{"compound": "monoclinic Ba2Bi2O5", "space_group": "P21/c", "method": "HSE06+D3", "magnetic moment per atom [μB per atom]": 0.00}
{"compound": "rhombohedral Si2BAs", "space_group": "R3m", "method": "r²SCAN", "magnetic moment per atom [μB per atom]": 0.00}
{"compound": "Dy4Hg", "space_group": "I4/mmm", "method": "r²SCAN", "remark": "4f moments left out", "magnetic moment per atom [μB per atom]": 0.21}
{"compound": "trigonal Na2Sn2Ge2O7", "space_group": "P-3", "method": "r²SCAN", "magnetic moment per atom [μB per atom]": 0.00}
{"compound": "Pr6P5", "space_group": "C2/m", "method": "r²SCAN+rVV10", "remark": "4f moments left out; the magnetic order is undecided", "magnetic moment per atom [μB per atom]": 0.09}
{"compound": "monoclinic Mg16Cd7GeTe8Se16", "space_group": "Pm", "method": "HSEsol", "magnetic moment per atom [μB per atom]": 0.00}
{"compound": "rhombohedral Sb2Se3", "space_group": "R-3m", "method": "rev-vdW-DF2", "magnetic moment per atom [μB per atom]": 0.00}
{"compound": "monoclinic Mn4FeGe", "space_group": "C2/m", "method": "r²SCAN", "magnetic moment per atom [μB per atom]": 0.00}